First-principles data

chromium nickel phosphide CrNiP (Pnma, #62), (001) slab, 6.7 Å thick; DFT-r2SCAN (remark: not the ground state; doubtful); vacuum work function: 4.2 eV
intermetallic Fe4PtNi3 (R3m, #160); PET-OMat-S (machine-learned potential); bulk modulus: 195 GPa
intermetallic Ta5Pt3 (Cmmm, #65); DFT-r2SCAN; enthalpy of formation: -0.5 eV per atom
VSiSb (P4/nmm, #129), Zr_V defect, 1/8 substitution; PET-MAD-S 1.6 (machine-learned potential); ΔE_sub: -0.6 eV
intermetallic Ti4TaRu (C2/m, #12), (010) slab, 8.9 Å thick; r2SCAN+D3(BJ)+SOC; vacuum work function: 4.5 eV
magnesium bismuth nitride Mg6Bi2N (Fm-3m, #225), (111) slab, 10.4 Å thick; mTASK; computed band gap: 0.8 eV
hafnium tantalum tin selenide HfTa2SnSe8 (P2/m, #10), nanosheet, 2L; DFT (LDA); electronic DOS in a window of about ±0.2 eV centered on the Fermi energy: 0.233 states/eV per atom
titanium vanadium oxide TiVO4 (P2_1/m, #11), (001) slab, 17.9 Å thick; DFT-PBEsol; magnetic moment per atom: 0.2 μB/atom
sodium cobalt nickel oxide NaCoNi2O6 (C2/m, #12); HSE12s; computed band gap: 3.5 eV
yttrium indium selenide Y4InSe3 (I4/mmm, #139); DFT-HSE06; enthalpy of formation: -1.7 eV per atom
intermetallic Sc4IrCu2Al (R-3m, #166); DFT-r2SCAN; electronic DOS in a window of about ±0.2 eV centered on the Fermi energy: 0.557 states/eV per atom
In3Al3P5Sb (Pm, #6), Pb_In defect (next to 4 P), 1/6 substitution; DFT-r2SCAN; unit cell dimension a: 5.806 Å; lattice parameter b: 4.091 Å; unit cell dimension c: 12.44 Å; ⟨dNN⟩ (dopant site, 4-fold coordination): 2.742 Å; lattice volume change on a per-atom basis: 1.821 %
intermetallic Pd5Zn2Al (I4/mmm, #139); BEEF-vdW (remark: doubtful: it includes the strain energy of another functional's geometry); enthalpy of formation: -0.6 eV per atom
intermetallic FeNi2 (P-62m, #189), (10-10) slab, 5.9 Å thick; PET-OMat-S (machine-learned potential); E_surf: 2.2 J/m^2
ZnMoF6 (R-3), (11-20) surface, 10.4 Å film; HSE12s; valence band maximum below the vacuum level: 7.9 eV
cesium thallium vanadium selenide Cs2TlVSe4 (I-42m, #121), (100) slab, 12.7 Å thick; DFT-PBEsol; valence band maximum below the vacuum level: 5.3 eV
intermetallic La2Ni2Ga (Cmmm, #65); PET-OMat-S (machine-learned potential); Hill-averaged shear modulus GH: 21.31 GPa; E_VRH: 57.47 GPa; ν_VRH: 0.348; polycrystalline longitudinal elastic wave velocity vl: 3.584 km/s; transverse wave speed cT in a polycrystalline solid: 1.730 km/s; θD from the mean sound velocity: 207.6 K
ordered GaP0.25As0.5Sb0.25 (Pm, #6), V_Sb^{×} defect, 32 atoms/cell; DFT-r2SCAN (remark: doubtful); cell spin magnetic moment: 0.500 μ_B; largest local magnetic moment (spin contribution): 0.107 μ_B
cesium aluminum hydride Cs2AlH5 (P4/mmm, #123); DFT-PBEsol; volume: 19 A^3/atom
CaYIr (F-43m), (110) surface, 7.1 Å film; DFT-r2SCAN; electron affinity (EA): 3.0 eV
Pd7GaAs2Te2 (I4/mmm, #139), I_Te defect, 1/4 substitution; DFT-PBEsol; electronic DOS in a window of about ±0.4 eV centered on the Fermi energy: 0.341 states/eV per atom
titanium germanide Ti2Ge (P6_3/mmc, #194); r2SCAN+D3(BJ)+SOC; volume: 15 A^3/atom
intermetallic HfNbAg, slab cut parallel to the (100) plane, approximately 8 Å thick, with Li on the outermost Ag sites; DFT-r2SCAN; electronic DOS in a window of about ±0.2 eV centered on the Fermi energy: 0.774 states/eV per atom
intermetallic Ir2In3 (P-3m1, #164), (0001) slab, 22.0 Å thick; v2-sregTM; vacuum work function: 4.3 eV
Li2CrO2F (P-3m1, #164); rev-vdW-DF2 (remark: not the ground state); largest local magnetic moment (spin contribution): 2.832 μ_B
cobalt zinc tin oxide CoZnSnO4 (Imma, #74), Co_i^{×} defect, 28 atoms/cell; DFT-r2SCAN; electronic DOS in a window of about ±0.4 eV centered on the Fermi energy: 0.125 states/eV per atom; degree of spin polarisation around EF: -82.10 %; cell spin magnetic moment: 13.43 μ_B; largest local magnetic moment (spin contribution): 2.503 μ_B
Y8SnSb3Te4 (R-3m), neutral Te-on-Sb antisite, 32-atom cell; mBEEF; electronic DOS in a window of about ±0.4 eV centered on the Fermi energy: 0.377 states/eV per atom
cadmium tin oxide CdSn5O6 (Pm, #6), nanosheet, 2L; rev-vdW-DF2 (remark: doubtful); electron affinity (EA): 3.6 eV
intermetallic WFe3 (Pm-3m, #221), (111) slab, 6.2 Å thick; LDA (VWN); electronic DOS in a window of about ±0.2 eV centered on the Fermi energy: 1.350 states/eV per atom; degree of spin polarisation around EF: 6.57 %; largest local magnetic moment (spin contribution): 1.260 μ_B
NaO2Cl (C2/c, #15), (100) slab, 5.8 Å thick; DFT-HSE06; E_surf: 0.1 J/m^2
GaAlN2 (R3m), C substituting for N (next to 1 Al and 3 Ga), 1 in 16; DFT-PBEsol; ΔE_sub: 3.9 eV
Bi3SbSe6 (P2_1/m, #11); DFT-PBEsol; unit cell dimension a: 12.02 Å; lattice parameter b: 4.077 Å; unit cell dimension c: 12.11 Å; crystallographic density Dx: 7.188 g/cm^3; avg. NN distance rNN: 2.784 Å; lattice angle β of the conventional cell: 107.9 degrees